DFT results

When barium-doped HfO2 in the polar Pca2_1 phase, Ba on 6.25% of cation sites with compensating V_O on 3.12% of O sites ((001) film with ε_xx = ε_yy = -2% in the film plane, one quasirandom Hf30Ba2O62 supercell, monodomain, index 1 for the long axis, index 3 for the polarization direction relative to fluorite) is calculated with r²SCAN (remark: not checked against measurements), the piezoelectric strain coefficient d33,f of a clamped thin film, normal to the film plane is -2.10 pm/V.